Simulation summary

SrRhCuGe2 in I-4m2 | r2SCAN+rVV10 | density ρ: 7.11 g/cm3 | cohesive energy: 4.55 eV/atom | DOS(E_F): 0.579 per eV per atom
SrMo2O6 in P4/m | DFT (r2SCAN) | density ρ: 5.36 g/cm3 | energy above the convex hull of competing phases: 99 meV/atom | cohesive energy: 5.80 eV/atom | DOS(E_F): 0.17 per eV per atom
Cd3Cr9S16 in P63mc | DFT (r2SCAN) | density ρ: 4.12 g/cm3 | cohesive energy: 3.91 eV/atom | DOS(E_F): 0.269 per eV per atom
Cu3Pd(P2O7)2 in P-1 | r2SCAN+rVV10 | density ρ: 4.19 g/cm3 | energy above the convex hull of competing phases: 10 meV/atom | cohesive energy: 5.02 eV/atom
RuB3 in I4/mmm | DFT (r2SCAN) | density ρ: 6.32 g/cm3 | energy above the convex hull of competing phases: 312 meV/atom | cohesive energy: 6.14 eV/atom | DOS(E_F): 0.17 per eV per atom
Cs8In11I in R-3c | r2SCAN+rVV10 | density ρ: 4.65 g/cm3 | energy above the convex hull of competing phases: 12 meV/atom | cohesive energy: 2.29 eV/atom
AgTiO2 in Pmmn | r2SCAN+U | density ρ: 5.96 g/cm3 | energy above the convex hull of competing phases: 72 meV/atom | DOS(E_F): 0.11 per eV per atom
NaI in P63/mmc | DFT (r2SCAN) | density ρ: 3.69 g/cm3 | energy above the convex hull of competing phases: 13 meV/atom | cohesive energy: 2.64 eV/atom; vs measured: NaI (Fm-3m): density = 3.64 g/cm³; NaI (NaCl structure, Fm-3m): cohesive energy = 2.5 eV per atom
LaCoHf2N4 in Cmcm | DFT (r2SCAN) | density ρ: 10.07 g/cm3 | energy above the convex hull of competing phases: 41 meV/atom | cohesive energy: 6.58 eV/atom | DOS(E_F): 0.23 per eV per atom
Ti3MnFe4Co4AlSi3 in R3m | DFT (r2SCAN) | density ρ: 7.01 g/cm3 | energy above the convex hull of competing phases: 16 meV/atom | cohesive energy: 5.05 eV/atom | DOS(E_F): 0.28 per eV per atom
TaMo4C in P213 | DFT (r2SCAN) | density ρ: 11.15 g/cm3 | energy above the convex hull of competing phases: 374 meV/atom | cohesive energy: 6.21 eV/atom | DOS(E_F): 0.94 per eV per atom
Mo3O5 in P-3c1 | r2SCAN+U | density ρ: 6.53 g/cm3 | energy above the convex hull of competing phases: 48 meV/atom
CaS2 in Pa-3 | DFT (r2SCAN) | density ρ: 2.37 g/cm3 | cohesive energy: 4.20 eV/atom
HfTiMn4 in F-43m | DFT-PBEsol | density ρ: 9.55 g/cm3 | energy above the convex hull of competing phases: 20 meV/atom | DOS(E_F): 1.02 per eV per atom
Ni3NbO6 in P21/c | r2SCAN+U | density ρ: 5.73 g/cm3 | energy above the convex hull of competing phases: 57 meV/atom
NaCaCoF6 in P-31c | r2SCAN+U | density ρ: 3.26 g/cm3
GaRhO2(SeO3) in P212121, no spin | r2SCAN+U+rVV10 | density ρ: 6.28 g/cm3
Sc2W in I4/mcm | DFT (r2SCAN) | density ρ: 7.04 g/cm3 | energy above the convex hull of competing phases: 289 meV/atom | cohesive energy: 5.05 eV/atom | DOS(E_F): 1.13 per eV per atom
Ag2Cu3O4 in C2/m | r2SCAN+U | density ρ: 7.51 g/cm3 | DOS(E_F): 0.017 per eV per atom
SrCu2Sn2Bi4 in P21/m | DFT (r2SCAN) | density ρ: 8.49 g/cm3 | energy above the convex hull of competing phases: 45 meV/atom | cohesive energy: 2.99 eV/atom | DOS(E_F): 0.27 per eV per atom
Co2PdPtGe2 in P4mm | DFT (r2SCAN) | density ρ: 11.39 g/cm3 | energy above the convex hull of competing phases: 115 meV/atom | cohesive energy: 4.70 eV/atom | DOS(E_F): 0.27 per eV per atom
BaPbCr2O5 in P1 | r2SCAN+U | density ρ: 6.51 g/cm3 | energy above the convex hull of competing phases: 76 meV/atom
Bi2SnS5 in P21/m | DFT (r2SCAN) | density ρ: 5.59 g/cm3 | energy above the convex hull of competing phases: 20 meV/atom | cohesive energy: 3.26 eV/atom
Ti4MnIn2Al in P4/mmm | DFT (r2SCAN) | density ρ: 5.95 g/cm3 | energy above the convex hull of competing phases: 16 meV/atom | cohesive energy: 4.09 eV/atom | DOS(E_F): 0.29 per eV per atom